Calculated properties

When CuInSb in No. 11 is calculated with vdW-DF3-opt2, the calculated band gap is 0.0 eV.
We ran rVV10 on HfS2 in P63mc and found that its calculated band gap is 1.1 eV. As measured, HfS2 (phase not stated) has a band gap of 1.96 eV (single crystal, 298 K, indirect, E perpendicular to c, optical transmission).
We ran AK13 on BN (boron nitride) in No. 42 and found that its calculated band gap is 4.8 eV. Experiment gives BN (phase not stated) a band gap of 5.9 eV (298 K).
When Cu2Al2SeS3 in C2 (+2% uniaxial strain along [010], other dimensions held) is calculated with DFT-HSE06, the calculated band gap is 2.8 eV.
When CsAcSe2 in P63/mmc is calculated with TPSS, the calculated band gap is 2.6 eV.
When Ga4AlSb2As3 in No. 160 is calculated with DFT-r2SCAN, the calculated band gap is 0.0 eV.
When GaAl2PAs2 in No. 119 (+1% strain applied along the [001] axis) is calculated with DFT-r2SCAN, the calculated band gap is 1.7 eV.
When AlHI in No. 71 (in the InHI lattice) is calculated with TASK, the calculated band gap is 1.8 eV.
We ran DFT-HSE06 on Fe8Co2AlSn in No. 139 and found that its calculated band gap is 0.0 eV.
When Zn5NiO6 in No. 12 (shear strain of +1.5% between the [100] and [010] directions) is calculated with PBEsol+DMFT, the calculated band gap is 2.8 eV.
When GaAl2P3 in No. 156 (-1.6% strain applied along the [0001] axis) is calculated with AM05, the calculated band gap is 1.4 eV.
We ran DFT-r2SCAN on LiBSiS4 in No. 82 and found that its calculated band gap is 3.5 eV.
We ran DFT-r2SCAN on Ga2NAs in No. 156 (under biaxial strain of +1.5% in the (11-20) plane) and found that its calculated band gap is 0.0 eV.
We ran mBJ on InN (indium nitride) and found that its calculated band gap is 0.8 eV. Measurements on it find a band gap of 0.7 eV (wurtzite, 298 K, approximate).
When H3S2 in No. 1 is calculated with PBEsol+D3(BJ), the calculated band gap is 2.9 eV.
We ran DFT-HSE06 on Co2PdSi2 in No. 127 and found that its calculated band gap is 0.0 eV.
When Ru2W2CN in I-4m2 is calculated with DFT-HSE06, the calculated band gap is 0.0 eV.
We ran DFT-HSE06 on ZrInSn in No. 63 and found that its calculated band gap is 0.0 eV.
When PbAl2ZrO6 in P-3m1 is calculated with DFT-HSE06, the calculated band gap is 1.8 eV.
When RbBeSb in No. 187 is calculated with DFT-PBEsol, the calculated band gap is 0.7 eV.
We ran DFT-PBEsol on ZrTiSe4 in No. 2 (remark: doubtful: the gap is so narrow that the bands may be crossed or inverted) and found that its calculated band gap is 0.1 eV.
When Ba2SrSnSe3S in No. 6 is calculated with DFT-r2SCAN, the calculated band gap is 2.0 eV.
When SnHg2MgTe4 in No. 82 is calculated with DFT (LDA), the calculated band gap is 0.4 eV.
When ScIn3S6 in R3 is calculated with M08-SO, the calculated band gap is 4.3 eV.
We ran HISS+SOC on Au4SnSb in No. 123 and found that its calculated band gap is 0.0 eV.
We ran HSE03 on MgScTiCSn in No. 47 (uniaxial [010] strain of +2.25%, laterally clamped) and found that its calculated band gap is 0.0 eV.
When MgY2F8 in C2/m is calculated with MGGAC, the calculated band gap is 8.5 eV.
We ran DFT (LDA) on CaLaPb6 in No. 225 and found that its calculated band gap is 0.0 eV.
When MgHgO2 in No. 166 (+2.4% strain applied along the [0001] axis) is calculated with DD-RSH-CAM, the calculated band gap is 3.8 eV.
When Ta2S5 in No. 12 is calculated with rSCAN (remark: doubtful: the gap is so narrow that the bands may be crossed or inverted), the calculated band gap is 0.1 eV.
We ran DFT-HSE06 on Cu2HgSiSeS2Te in Cm (-1.5% uniaxial strain along [100], other dimensions held) and found that its calculated band gap is 1.2 eV.
We ran rVV10 on Au2BrI in No. 113 and found that its calculated band gap is 1.3 eV.